First-principles data

DFT-r2SCAN run on Pt3CuSn (C2/c) finished: N(EF) with SOC = 0.38 per eV per atom
DFT-r2SCAN run on Ca2AuZn3 (Cm) finished: N(EF) with SOC = 0.53 per eV per atom
DFT-r2SCAN run on Cr2Pt8P (P4/mmm) finished: N(EF) with SOC = 0.82 per eV per atom, atomisation energy per atom including spin-orbit effects = 5.05 eV per atom
DFT-r2SCAN run on WCoSi (Pnma) finished: N(EF) with SOC = 0.48 per eV per atom, atomisation energy per atom including spin-orbit effects = 5.92 eV per atom